Simulation summary

compound; space group; system; theory; remark; result
the intermediate in the aqueous oxidation of the Si-As bond of SiH2(OH)-AsH2 (a cluster model of arsenic-doped silicon) by H2SO5; -; "3 further explicit waters, etchant at 1 mol/L, its parts already together, multistep oxidation; at this point: with the bond whole after the oxidant has split"; ωB97M-V/SMD//B3LYP-D4; -; "Si-As Wiberg bond order (bond to the leaving group) 0.77; intrinsic atomic orbital charge on the central Si 1.06 e; intrinsic atomic orbital charge on the leaving As 0.90 e"
Ga on As's site near the interface of Al2O3 on As-terminated GaAs(001); -; 6.5 Å into the GaAs from interface 2, the lower As-terminated (001) face of GaAs against Al2O3, at a site bonded to 4 Ga; HSE; one site in one model; "net spin moment (charge state +1) 1 μB; length of the Ga atom's shortest bond, to Ga (charge state +1) 2.417 Å; intrinsic atomic orbital (IAO) charge of the Ga atom (charge state +1) -0.03 e; largest Hirshfeld spin of one atom, on Ga (charge state +1) 0.21 μB"
bare W(110) surface; -; N atom (bonded to 2 C and Zr) of intact adsorbed ZrCp(NMe2)3, adsorption density 0.88 nm⁻²; PBEsol ΔSCF on r²SCAN+rVV10 geometries; "its lab check passed, but had no case like this; partly dissociated, with a bond stretched by over 18%; the hole is probably overscreened in this small cell; a charge-transfer final state, so the main line may lie higher"; core-level N 1s binding energy (from the Fermi level, calibrated to one measured line) 398.18 eV
the reaction cyclo[CH(SiCl)CHCHCHCH]* → cyclo[CH(Si)CHCHCHCH]* + Cl* on Si-terminated Mo5Si3(110); -; -; r²SCAN+rVV10//rev-vdW-DF2; not checked against measurements; reaction energy (each species adsorbed separately) -0.25 eV
Na-substituted ZnSe (F-43m, 3.12% Na occupancy on the Zn site, 6.9×10²⁰ cm⁻³); -; regularly spaced neutral dopants, constrained to the pristine r2SCAN cell, no SO coupling; LAK on r²SCAN geometries; the same calculation in HSE06 missed its lab check; "rise of the absorption edge 0.274 eV; optical effective mass of the holes 0.801 m_e; unscreened plasma energy 1.09 eV"
amorphous SiOₓ with x = 1.5 (modelled as Si44O66); -; one HF molecule, at one cell's bottleneck, in a ring of 8 Si and 7 O atoms, centred 1.81 Å from the nearest atom of the undisturbed glass, closest contact H to O 1.68 Å; transition-state theory on r²SCAN+rVV10; "not checked against measurements; the glass is a bond-switching model; may hold only below about 10^2 Pa; uncertain by an order of magnitude or more; a real film may be far more permeable"; log10 of the permeability in mol/(m s Pa) (that cell's, dilute gas, 25 °C) -23.1
surface reaction cyclo[CH(CH2CH3)CH2CH2CH2CH2](ads) → cyclo[C(CH2CH3)CH2CH2CH2CH2](ads) + H(ads) on RuAl(110) with mixed Al/Ru termination; -; -; r²SCAN+rVV10//rev-vdW-DF2; "the same calculation in rev-vdW-DF2 missed its lab check; the slab's lower magnetic state isn't used"; "activation barrier from the adsorbed reactant 0.96 eV; energy of the transition state relative to the gas-phase reactant -0.16 eV"
gas-phase oxidative addition Mo(EtCp)2 + H2O → MoH(EtCp)2(OH); -; -; PW6B95-D3(BJ)//ωB97X-D3(BJ); the same calculation in ωB97M-V missed its lab check on activation energies; activation enthalpy at 298 K (from separated reactants, triplet path) 131.3 kJ/mol
CHf; Fm-3m, #225; Mn interstitial; RPBE on r²SCAN geometries; not checked against measurements; solution energy (against bulk Mn) 6.26 eV
GaN; P63mc, #186; recoiling N atom, wurtzite, PKA bonded to 4 Ga, 192-atom supercell at 0 K, recoil direction [-0.79 -0.21 1 -0.34], 40° from the direction to a bonded neighbor, impact parameter 1.2 Å with the Ga atom 1.5 Å ahead, single trajectory at a PKA energy of 42.8 eV; HSE06 on r²SCAN geometries; not checked against measurements; potential energy over the perfect crystal's (at the trajectory's highest frame) 32.91 eV
the aqueous oxidation of the Si-C bond of Si(OSiH3)(OH)2-CH3 (a cluster model of a low-k organosilicate) by H2O2; -; 3 further explicit waters, etchant at 1 mol/L, multistep oxidation; ωB97M-V/SMD//B3LYP-D4; "this method missed its lab check; the change with temperature is unreliable; probably too high, as this functional overestimates saddles with a long O-O bond"; "Gibbs energy barrier at 80 °C (largest rise from the reactants or any minimum reached first) 181.8 kJ/mol; log10 of the Eyring rate per bond in s⁻¹ (80 °C, 1 mol/L of etchant) -14.0"
Si(111), with one H on each top Si atom; -; etch step (*Si)SiF3 + F(g) → *Si• + SiF4(g) (F• breaking the last Si-Si back bond), 1.15 nm² cell; RPBE//r²SCAN+rVV10; not checked against measurements; reaction energy (from the separated reactants to the separated products) -3.88 eV
Si3H8 adsorbed on the Ni/Si-terminated (111) surface of NiSi at an acetylacetonate precoverage of 1.9 nm⁻²; -; 1.54 nm² cell, acac: acetylacetonate; r²SCAN+rVV10//rev-vdW-DF2; "the same calculation in rev-vdW-DF2 missed its lab check on clean surfaces; an adsorbed state may be short-lived; the clean surface's cell may differ in width"; change in adsorption energy from the clean surface (positive if weaker) 0.09 eV
abstraction reaction SiH3N(CH3)2 + CF3 → SiH3N(CH2)(CH3) + CHF3 in the gas phase; -; -; PBE0-D3(BJ)//ωB97X-D3(BJ); -; reaction enthalpy at 298 K -56.2 kJ/mol
MoSi2(110) surface step CH2C(a) → CHC(a) + H(a) (tetragonal phase, Mo/Si-terminated); -; -; harmonic transition-state theory on r²SCAN+rVV10//rev-vdW-DF2; "the same calculation in rev-vdW-DF2 missed its lab check on barriers; a much lower path may exist"; "log10 of the forward rate constant in s⁻¹ (200 °C) -3.3; log10 of the forward rate constant in s⁻¹ (300 °C) -0.4; log10 of the forward rate constant in s⁻¹ (400 °C) 1.6; log10 of the backward rate constant in s⁻¹ (300 °C, per site at unit coverages) 6.0"
transition state of the gas-phase abstraction Al(CH3CH(CH3)O)(CH3)2 + O → Al(CH3CH(CH2)O)(CH3)2 + OH; -; triplet pathway; ωB97X-D3(BJ); -; "C-H distance (breaking bond) 1.25 Å; C-H Mayer bond order (breaking bond) 0.63; O-H distance (forming bond) 1.29 Å; O-H Mayer bond order (forming bond) 0.36"
Q³ α-cristobalite SiO2(101) surface (4.9 SiOH nm⁻²); -; band of the O-H stretch of OH bonded to Si (one mode per cell) at the reacting site after the step O-SiMe3* + SiH2Cl2 → O-SiH2Cl* + SiMe3Cl (earlier: SiMe3(NMe2) binds at O-H and loses NMe2 as HNMe2), 1.6 nm² supercell; rev-vdW-DF2; "not checked against measurements; the product may have lower forms"; infrared intensity (per cell, field normal to the surface) 25 km/mol
4H-CSi; -; Si-site Ga complexed with a native C interstitial, 4H polytype, -1 charge state, Si site with 4 C neighbors at 1.88–1.89 Å and C site with 4 Si neighbors at 1.88–1.90 Å; r²SCAN; such values missed their lab check; "initial-state C 1s binding-energy shift from the perfect crystal (one atom 3.6 Å from the defect's centre) -0.60 eV; initial-state C 1s binding-energy shift from the perfect crystal (one atom 3.7 Å from the defect's centre) -0.60 eV; initial-state C 1s binding-energy shift from the perfect crystal (one atom 3.9 Å from the defect's centre, the lower in value of 2 sorts there) -0.60 eV; initial-state C 1s binding-energy shift from the perfect crystal (one atom 3.9 Å from the defect's centre, the higher in value of 2 sorts there) -0.18 eV"
amorphous In-Zn-O with In:Zn = 1:3; -; "Zn atom (bonded to 4 O; 3.37 Å from the defect) at an O vacancy holding one H (charge -1; as H on metal; the missing O was bonded to 3 In and 1 Zn; nearest metals Zn at 1.8 Å, In at 1.9 Å, Zn at 2.0 Å, In at 2.8 Å and In at 3.7 Å)"; r²SCAN; "not checked against measurements; a learned potential made the glass; it may ionize in a larger cell; metals trap two of the electrons, and in HSE06 such forms are almost never as stable as charge +1; includes a lasting rearrangement of the glass; without the cell's charged background, about 0.2 eV higher per unit of positive charge; with the core hole its sign may differ"; "initial-state Zn 1s binding-energy shift (relative to its element's mean in the defect-free film) -0.05 eV; initial-state Zn 1s binding-energy shift (relative to the same atom without the defect) -0.25 eV"
dissociation of adsorbed CH2NCH2 into adsorbed CH2NCH and H on Pt(111); -; -; optB88-vdW//rev-vdW-DF2; the same calculation in rev-vdW-DF2 missed its lab check; activation barrier from the adsorbed reactant 0.87 eV
amorphous mixed oxide of indium, gallium and zinc in the atomic proportions 5:1:3; -; "15 O atoms (those within 4 Å of the defect) at an O vacancy holding one H (charge -1; as H on metal; the missing O was bonded to 3 In and 1 Zn; nearest metals In at 1.6 Å, In at 2.0 Å, Zn at 2.1 Å, In at 2.7 Å and In at 3.4 Å)"; r²SCAN; "not checked against measurements; a learned potential made the glass; it may ionize in a larger cell; metals trap two of the electrons, and in HSE06 such forms are almost never as stable as charge +1; without the cell's charged background, about 0.2 eV higher per unit of positive charge"; mean initial-state O 1s binding-energy shift (relative to the same atoms without the defect) -0.06 eV
wet-etch step in which OH⁻(aq) breaks the Si-Si bond of Si(OH)3-Si(SiH3)(GeH3)2 (cluster model of SiGe); -; 3 additional explicit water molecules, 1 M etchant, associative mechanism; ωB97M-V/SMD//B3LYP-D4; this method missed its lab check; "Gibbs energy barrier at 25 °C (largest rise from the reactants or any minimum reached first) 52.9 kJ/mol; log10 of the Eyring rate per bond in s⁻¹ (25 °C, 1 mol/L of etchant) 3.5; log10 of the second-order Eyring rate constant per bond in L mol⁻¹ s⁻¹ (25 °C, dilute limit) 6.9"
Re substituting for Hf in amorphous Hf41Si11N48; -; average over sites; r²SCAN; "not checked against measurements; a learned potential made the glass"; substitution energy (against bulk Re and bulk Hf) 4.03 eV
amorphous Ga-Zn-O with Ga:Zn = 2:1; -; "Ga atom (neighbours O at 1.84, 1.84, 1.90 and 2.00 Å; nearest metal Zn at 2.80 Å; 2.71 Å from the defect) at an O vacancy (charge +1; the missing O was bonded to 2 Ga and 1 Zn; nearest metals Ga at 1.9 Å, Zn at 2.2 Å, Ga at 2.7 Å, Ga at 3.1 Å and Ga at 3.3 Å)"; r²SCAN; "a learned potential made the glass; this form is never the stable one in HSE06"; "net s spin on the atom (in its PAW sphere) 0.002 electrons; net p spin on the atom (in its PAW sphere) -0.001 electrons; net d spin on the atom (in its PAW sphere) 0.000 electrons"
Al_Si + H near the 4H-SiC/SiO2 interface (polar faces); -; depth 0.6 Å in the 4H-SiC, SiO2 on Si-face (0001), interface 1; HISS; "one site in one model; shallow levels aren't counted; its depth differs with its charge"; stable charge across the gap of 4H-SiC 0.00 e
amorphous In-Ga-O with In:Ga = 1:2; -; "O atom (bonded to 2 In and 2 Ga; 3.95 Å from the defect) at an O vacancy (charge 0; the missing O was bonded to 2 In and 2 Ga; nearest metals In at 1.8 Å, Ga at 2.1 Å, Ga at 2.1 Å, In at 2.6 Å and Ga at 3.3 Å)"; HSE06 on r²SCAN geometries; "such values missed their lab check; a learned potential made the glass"; quadrupole coupling C_Q of ¹⁷O -1.70 MHz
near-interface Ga dangling bond (three N neighbours) with an extra Cl, SiO2 on GaN(1-100); -; 0.6 Å from interface 1 on the GaN side; r²SCAN; "one site in one model; shallow levels aren't counted; a lower structure may be missing"; stable charge across the gap of GaN 0.00 e
alpha-Al2O3; -; Cu interstitial, charge state +2, 1 unpaired electron, free-carrier scattering neglected, defect concentration 1×10²⁰ cm⁻³, directionally averaged; r²SCAN + T-matrix and Boltzmann transport; "this method missed its lab check on dopants that give free carriers; the defect's scattering is probably a little low; leaves out scattering by the defect's spin or reorientation"; "lattice thermal conductivity at 200 K 34.0 W/(m K); lattice thermal conductivity at 400 K 18.6 W/(m K); lattice thermal conductivity at 600 K 13.4 W/(m K)"
(010) surface of YF3; -; reaction Y(HCOO)2* + F* → Y vacancy + YF(HCOO)2(g) at a top Y atom (originally bonded to 8 F), surface unit cell of 1.66 nm²; rev-vdW-DF2//r²SCAN+rVV10; not checked against measurements; desorption energy of the etch product 5.28 eV
slab model of the tetragonal ZrO2 (101) surface (P42/nmc, free-standing, 6 cation layers); -; indexed on a 3.6 × 3.6 × 5.2 Å cell, with 2 H2O taken up on each face, doped with 1 La for Zr and 1 interstitial H per 45 Å² cell, dopants in the middle layers; one-shot HSE06 on r²SCAN+rVV10 orbitals and geometries; "not checked against measurements; sensitive to the arrangement of H; the k-mesh can miss a band edge"; "ionisation energy (face with the higher vacuum level) 7.88 eV; ionisation energy (face with the lower vacuum level) 7.29 eV; electron affinity (face with the higher vacuum level) 2.26 eV; electron affinity (face with the lower vacuum level) 1.67 eV; theoretical band gap (counting any surface states) 5.6 eV"
CHC(O)CHCO* + O* -> CC(O)CHCO* + OH* on Rh (100); -; -; rev-vdW-DF2; this method missed its lab check; activation barrier from the separately adsorbed reactants 0.97 eV
amorphous HfO2 with 6.7 OH groups/nm²; -; "N atom (in C4H12HfN2; bonded to 2 C and Hf, and to Hf of the surface) of the adsorbed product of the step O-H* + O-Hf(NMe2)3* → (O)2Hf(NMe2)2* + HNMe2 (earlier: Hf(NMe2)4 binds at O-H and loses NMe2 as HNMe2), adsorption density 0.84 nm⁻²"; r²SCAN+rVV10; "one small patch, and a learned potential made the glass; the product may have lower forms"; "shortest bond length N-C 1.46 Å; longest bond length N-C 1.47 Å; bond length N-Hf 2.28 Å; bond length N-Hf (to the surface) 2.32 Å; height above the adsorbate-free surface's top heavy atom -0.8 Å"